Calculated properties

Q: What does PBE give for GeHfSi₃Zr (space group C2) (remark: doubtful: it includes the strain energy of another functional's geometry)?
A: The formation energy referenced to the C2 phases of Hf₂GeSi₃ and Zr₂GeSi₃ is -0.076 meV/atom.